DFT results

[PBEsol] Co2PdSi2 in P4/mbm: mean atomic volume = 11.5 Å^3/atom